According to PBEsol, Pd7Te (Fm-3m, No. 225) has a minimum optical phonon frequency ω_min at the Γ point (imaginary modes negative) of 10.82 cm^-1.